crystal & space group & system & method & result \\
\hline
Zr2Bi & I4/mmm & - & hybrid DFT (HSE06) & energy of formation -0.5 eV per atom \\
HgZn$_3$STe$_3$ & Amm2 & - & hybrid DFT (HSE06) & volume 28 Å³ per atom \\
Ca$_2$NF & Fd$\bar{3}$m & - & DFT (PBEsol) & mean electron mass 0.44 electron masses \\
SrCaCdAsSb & Cmc21 & +2% uniaxial strain along [100] & hybrid DFT (HSE06) & computed band gap 1.2 eV \\
BaPd$_2$P$_2$ & P4/mmm & - & DFT (PBEsol) & energy of formation -0.9 eV per atom \\
Mg$_2$HfTiO$_6$ & R3 & - & hybrid DFT (HSE06) & density 5.747 g/cm³; mean distance to the nearest neighbour 1.963 Å; lattice constant a 5.162 Å; lattice constant c 13.94 Å; mean distance from Ti to its 3 nearest neighbours 1.884 Å; mean distance from Hf to its 3 nearest neighbours 2.000 Å \\
In3GaP3As & Cm & -1.2% biaxial strain in the (001) plane & DFT (PBEsol) & lowest optical phonon at the zone centre (negative if imaginary) 44.54 cm⁻¹ \\
ordered AlP$_{0.8}$Sb$_{0.2}$ & Imm2 & - & PET-OMAD-S (machine-learned potential) & shear modulus (Hill average) 36.45 GPa; Young's modulus (Hill average) 93.97 GPa; Poisson's ratio (Hill average) 0.289; Vickers hardness (empirical estimate) 5.503 GPa; longitudinal speed of sound in a polycrystal 6.523 km/s; transverse speed of sound in a polycrystal 3.553 km/s \\